Computed values

crystal & case & method & remark & ¹¹⁵In NMR quadrupolar coupling parameter C_Q [MHz] \\
\hline
low-density amorphous InGaZnO4 (5.24 g/cm³) & In atom (bonded to 4 O; 3.72 Å from the defect) at an O vacancy holding one H (charge +1; as H on metal; the missing O was bonded to 2 In, 1 Ga and 1 Zn; nearest metals Ga at 1.8 Å, Zn at 2.0 Å, In at 2.5 Å, In at 3.1 Å and In at 3.7 Å) & HSE06 on r2SCAN geometries & such values missed their lab check, which had only other elements; a learned potential made the glass; the sign means little, as η is near 1 & -265 \\